We ran PBEsol on a single W adatom on the Ta_0.75Au_0.25 top layer of Ta(110) (remark: not checked against measurements; the added element's arrangement is assumed) and found that its hopping barrier along the easiest diffusion direction is 1.437 eV and its activation energy for adatom exchange with a surface atom is 1.047 eV.
We ran B3LYP-D4/C-PCM on the second intermediate in the OH⁻-mediated aqueous cleavage of the Si-Si bond of the silicon model cluster Si(SiH₃)F₂-SiH₃ (6 further explicit waters, etchant at 1 mol/L, associative path; at this point: with the bond broken and a new group on the center) and found that its d(Si–Si) for the bond to the leaving group is 6.822 Å, its Si-O bond length (entering group) is 1.611 Å and its entering group–reaction centre–leaving group bond angle is 49 °.